First-principles data

LiNbSe3 in C2/m was studied in PET-MAD-S 1.6 (machine-learned potential), where its ΔHf equals -1.0 eV/atom.

ordered In0.5Ga0.5S0.125Se0.875 in P3m1 was studied in LDA (remark: doubtful: it includes the strain energy of another functional's geometry), where its ΔHf equals -0.5 eV/atom.

Within LDA, PbSnZnTe3 in P3m1 (remark: doubtful: it includes the strain energy of another functional's geometry) is found to have a ΔHf of -0.2 eV/atom.

Nb5C2N3 in R-3m was studied in MACE-MPA-0 (machine-learned potential), where its ΔHf equals -0.8 eV/atom.

Within vdW-DF-cx, Pb2BiNbO6 in Pmm2 (remark: doubtful: it includes the strain energy of another functional's geometry) is found to have a ΔHf of -1.8 eV/atom.

NaBO2 in P2_1/c was studied in SevenNet-l3i5 (machine-learned potential), where its ΔHf equals -2.2 eV/atom. Experimentally, NaBO2 (R-3c) has a formation enthalpy of -977 kJ/mol (298 K).

Within PBE, ordered Mn3Si0.5Ge0.5C in P4/mmm is found to have a ΔHf of -0.1 eV/atom.

PbAs2O6 in P-31m was studied in PBE (remark: doubtful: it includes the strain energy of another functional's geometry), where its ΔHf equals -1.2 eV/atom.

Within r2SCAN, ordered Sn0.1Si0.9 in I-4 is found to have a ΔHf of 0.0 eV/atom.

ordered Si0.5Ge0.5 in P6_3/mmc was studied in SevenNet-l3i5 (machine-learned potential), where its ΔHf equals 0.4 eV/atom.

CuIn2Al3O8 in Cm was studied in r2SCAN (remark: doubtful: it includes the strain energy of another functional's geometry), where its ΔHf equals -2.4 eV/atom.

Within PBEsol, LaPd2Si2 in I4/mmm is found to have a ΔHf of -1.0 eV/atom.